B3LYP-D4/C-PCM with no outer waters run on [Ga(NH3)(H2O)5]3+ in water, singlet octahedral complex finished: O–H bond length for the most positively charged H = 0.974 Å, zero-point energy (ZPE) = 436.4 kJ/mol, CN of Ga = 6
r²SCAN-D4//ωB97X-D3(BJ) run on gas-phase ion-pair formation e⁻ + Y(OMe)2 → Y(OMe)⁺ + OCH3⁻ + e⁻ (remark: not checked against measurements) finished: 0 K thermochemical threshold energy = 8.88 eV
RPBE//rev-vdW-DF2 run on HBr on N-terminated ε-TaN(10-11) (remark: the same calculation in rev-vdW-DF2 missed its lab check) finished: binding energy to the surface (negative if bound) = -0.31 eV
r²SCAN+rVV10 run on Ru(0001)-p(2×2)-O (θ = 1/4, hcp sites), O atom (bonded to H and C; donating an H bond to O) of intact adsorbed tBuCOOH, adsorbed at a surface density of 0.99 × 10¹⁴ per cm² finished: internuclear distance of the oxygen-hydrogen bond = 1.00 Å, internuclear distance of the oxygen-carbon bond = 1.31 Å, H···O distance as donor D in D–H···O = 1.62 Å, vertical offset Δz from the highest non-H atom of the pre-adsorption surface = 2.2 Å
HSE06 on r²SCAN geometries run on C-doped SiGe (F-43m, 8.7×10²⁰ cm⁻³, 3.7% of Ge sites substituted), non-SOC calculation, ordered alloy host at its undoped r2SCAN lattice constants, periodic neutral impurity array (remark: not checked against measurements) finished: impurity scattering potential for electrons (rms matrix element times cell volume) at q = 1.07 Å⁻¹ and 0.12 eV from the conduction band edge = 43 eV Å³
r²SCAN run on Ir_Ru substitutional defect in amorphous Ru50Ti50, site-averaged (remark: not checked against measurements; a learned potential made the glass) finished: substitution energy relative to bulk Ir and bulk Ru = -0.69 eV
r²SCAN with HSE06 band edges + a polaron self-interaction correction run on rutile germanium dioxide, gallium on the germanium site (Ga_Ge), dopant-favourable growth limit, (Δμ_Ga, Δμ_Ge) = (-3.57, -3.25) eV with respect to the elements (remark: not checked against measurements) finished: energy of formation for net charge 0 with the electron chemical potential at the VBM = 1.82 eV
HSE06 ΔSCF on r²SCAN+rVV10 geometries run on amorphous SiO2 with a surface OH density of 4.1 nm⁻², C atom (in a molecule with no bond to the surface; bonded to 2 H, O and C) of intact adsorbed SiMe3(OEt), adsorbed at a surface density of 0.69 × 10¹⁴ per cm² (remark: its lab check passed, but had no case like this; one small patch, and a learned potential made the glass; the surface is metastable, as it has a lower form) finished: C 1s binding energy (referenced to the vacuum level of the adsorbate-free surface, calibrated to one measured line) = 292.02 eV
r²SCAN+rVV10 run on m-HfO2 (100) slab in vacuum (P21/c, 6 cation layers), with 3 adsorbed H2O per face in a 27 Å² surface unit cell (remark: not checked against measurements; some molecules are loosely bound and turn easily; sensitive to the arrangement of H; the k-mesh can miss a band edge) finished: electron affinity (EA) from the bulk conduction band minimum, higher-vacuum-level face = 3.18 eV, electron affinity from the bulk CBM at the surface with the lower vacuum level = 1.95 eV
RPBE//r²SCAN+rVV10 run on fluorinated (10-10) facet of wurtzite-phase ZnO carrying 11.9 F per square nanometre, reaction Zn* + 2 F* + TMEDA(g) → Zn vacancy + ZnF2(TMEDA)(g) (TMEDA = tetramethylethylenediamine) at a top Zn atom (originally bonded to 4 F and 1 O), 1.34 nm² surface cell (remark: not checked against measurements; the surface is metastable, as it has a lower form) finished: net reaction energy per atom removed = 0.32 eV
HISS run on an O vacancy near the interface of monoclinic HfO2(001) on amorphous SiO2, 6.0 Å into the amorphous SiO2 from interface 1, total charge 0, reaction: Si-Si + H2 → Si-H + H-Si (remark: one path at one site in one model; an end point may not be fully relaxed; not checked against measurements) finished: energy of the transition state relative to the final state = 2.73 eV
RPBE run on H2O on the W-ended clean WC(0001) slab, 1.14 intact molecules per nm² finished: shortest bond length between an O atom of the adsorbate and an W atom of the surface = 2.38 Å
HSE06 on r²SCAN geometries run on amorphous In-Ga-O with In:Ga = 1:2, O atom (bonded to 2 In and 1 Ga at 1.86 to 2.17 Å), defect-free, melt-quenched sample 2 (remark: such values missed their lab check; a learned potential made the glass) finished: nuclear quadrupole coupling constant C_Q of ¹⁷O = -3.80 MHz
rev-vdW-DF2 run on S_W defect in freestanding single-layer 2H-WS2 at +2% biaxial strain finished: thermodynamically stable charge state with the Fermi level at mid-gap = 0.00 e
rev-vdW-DF2 run on IrF5 adsorbed on the Ir(211) surface finished: ΔZPE of adsorption = 0.01 eV, q_ads (Bader) = -1.23 e, work function change upon adsorption at one adsorbate per 1.09 nm² = 1.06 eV, highest harmonic wavenumber of the adsorbate = 568 cm⁻¹
PBEsol on r²SCAN+rVV10 geometries run on perovskite-phase SrTiO3 with Ba occupying 1 of the Sr sites in 4 formula units, (110) film clamped to the lattice of SrRuO3, space group Pm, pseudocubic axes a ≤ b (remark: this method missed its lab check; functionals give different space groups; for one orientation of the dopants) finished: optical dielectric constant ε_opt (E ∥ a) = 6.15, optical dielectric constant along the b axis = 6.15, optical dielectric constant along the c axis = 6.30
ωB97M-V//ωB97X-D3(BJ) run on gas-phase dissociation IrMe2⁻ → IrMe + CH3⁻ (remark: not checked against measurements; a ground state's spin is unsure) finished: dissociation energy D_0 = 3.41 eV
HSE run on oxygen-vacancy–nitrogen complex near the interface of an amorphous Al2O3 film on amorphous InGaZnO4, d_int = 1.4 Å (in a-Al2O3, from interface #2) (remark: one site in one model) finished: net spin moment of the cell at charge +3 = 0.00 μB, nearest-neighbour distance of the N atom (N–O), q = +3 = 1.432 Å, IAO charge of the N atom, charge state +3 = -0.20 e
HSE run on Y3Os8B6 (Fmmm), r2SCAN structure, axes a < b < c finished: ballistic-limit conductance per cross-sectional area, current crossing the (001) plane = 0.415 ×10¹⁵ S/m², ballistic-limit conductance per cross-sectional area, current crossing the (100) plane = 0.450 ×10¹⁵ S/m², ballistic-limit conductance per cross-sectional area, current crossing the (010) plane = 0.358 ×10¹⁵ S/m², ballistic-limit conductance per cross-sectional area, current crossing the (110) plane = 0.428 ×10¹⁵ S/m², ballistic-limit conductance per cross-sectional area, current crossing the (101) plane = 0.447 ×10¹⁵ S/m², ballistic-limit conductance per cross-sectional area, current crossing the (011) plane = 0.385 ×10¹⁵ S/m²
GGA-PBEsol run on wurtzite AlN alloyed with Ca and Ta at 8.33% and 4.17% of the cation sites, respectively, σ = 0, Al42Ca4Ta2N48 SQS (one configuration), homogeneous P reversal, wurtzite → h-BN-like → inverted wurtzite (remark: not checked against measurements) finished: activation barrier for ferroelectric switching = 151.7 meV per formula unit, energy of the switched state relative to the initial state, with the dopant sites unchanged = 2.8 meV per formula unit, ½ΔP on switching, c-axis component = 124.6 μC/cm2
scalar-relativistic LDA run on isolated neutral Mg–Mg atom pair, lowest-energy state found, with respect to the isolated atoms (remark: not checked against measurements) finished: interaction energy ΔE_int at 1.4 Å = 11.90 eV, interaction energy ΔE_int at 1.5 Å = 9.431 eV, interaction energy ΔE_int at 1.6 Å = 7.527 eV, interaction energy ΔE_int at 1.8 Å = 4.816 eV, interaction energy ΔE_int at 2 Å = 2.878 eV, interaction energy ΔE_int at 2.2 Å = 1.564 eV
RPBE on rev-vdW-DF2 geometries run on one Cd atom on free-standing pristine monolayer 1H-TaS2 (remark: the same calculation in r2SCAN+rVV10 missed its lab check) finished: binding energy at the global-minimum site with respect to the free atom, positive if bound = 0.01 eV, transition-state energy for penetration relative to the free atom = 4.44 eV
B2GP-PLYP-D3(BJ)//ωB97X-D3(BJ) run on gas-phase dissociative electron attachment e⁻ + Sn(OH)(OiPr) → Sn(OiPr)⁻ + OH (remark: not checked against measurements) finished: 0 K thermochemical threshold energy = 3.19 eV
PBEsol on rescaled r²SCAN geometries run on niobium arsenide (I41md), freestanding 1.77-nm-thick (001)-oriented thin film, 12 atomic planes, different top and bottom terminations (top: Nb), ordered array of 8.3 N adatoms per nm² on the upper surface finished: DOS(E_F) normalised by the number of atoms in the conductor = 0.372 states/(eV atom)